Computed values

Compound & Space group & Case & Theory & Bandwidth of the frontier d states [eV] & Magnitude of the largest tight-binding hopping matrix element of the frontier d bands [eV] & Electronic dimensionality from the connectivity of the dominant hopping integrals & Spread of the on-site energies of the frontier d orbitals [eV] \\
\hline
VMoO$_5$ (vanadium molybdenum oxide) & P4/n, tetragonal & bands: r2scan & r2SCAN & 1.08 & 0.122 & 2 & 0.00 \\